Simulation summary

TiVN in P4/nmm; LDA; ΔH_f -1.5 eV/atom
SrCO3 in Imm2; HSE06+BSE; lowest direct exciton binding energy 2.830 eV; n(589 nm) with excitonic effects 1.746; vs observed: SrCO3 (Pnma): refractive index 1.61 (at 589 nm)
NiZn2Si in I4/mmm; PBEsol; average volume per atom 12 Å3/atom
AlAsTe2 in R3m, same cell size and shape as TlAsTe2; LAK; calculated energy band gap 0.0 eV
ordered Mg0.5Hg0.5Te in P-4m2; WC (remark: doubtful: it includes the strain energy of another functional's geometry); ΔE_mix vs. F-43m HgTe and F-43m MgTe 14.58 meV per atom
Ni2CuGa in P4/mmm, under +6.75% shear between [110] and [001]; HSE06 (remark: doubtful); average Fermi velocity 5.616 10⁵ m/s
LaAgMgIn4 in P4/mmm; PBEsol; DOS within ~0.4 eV of E_F 0.413 states/eV per atom; G_VRH 31.95 GPa; Hill-averaged Young's modulus 81.19 GPa; elastic stiffness constant C11 100.6 GPa; elastic stiffness constant C12 25.50 GPa; elastic stiffness constant C13 41.92 GPa
HgPtCl6 in C2/m, -3% axial strain in the [001] direction; rVV10; ΔE vs. the undeformed cell 1.956 meV per atom; σ (uniaxial, tension positive) -0.848 GPa
TiVAlN in P-6m2; MS2; ΔH_f -1.0 eV/atom
Ni4Au in R-3m, under an applied pressure of 4 GPa; HSE06 (remark: doubtful: the cell isn't fully relaxed); total magnetic moment per atom 0.7 μB/atom
Ge6STe5 in P-3m1; MACE-MPA-0 (machine-learned potential); elastic stiffness constant C44 51.18 GPa; Poisson's ratio (Hill) 0.245; polycrystalline longitudinal elastic wave velocity v_l 3.965 km/s; aggregate shear-wave velocity V_S 2.304 km/s; Debye temperature derived from elastic moduli 257.4 K
RbCdClBr2 in P2_1/m, +0.75% (001) biaxial strain; LDA; ΔE vs. the undeformed cell 0.348 meV per atom; mean in-plane normal stress in the tension-positive convention 0.238 GPa
In7N2P4As in R3m, -0.75% axial strain in the [11-20] direction; r2SCAN+D4; calculated energy band gap 0.0 eV
RbHS in P2_1/m; PBEsol; average volume per atom 25 Å3/atom
In2SnPb in I-4m2, +2% uniaxial strain along [010]; HSE06; average volume per atom 28 Å3/atom
Na2PbHgCl6 in R3; vdW-DF2; calculated energy band gap 2.1 eV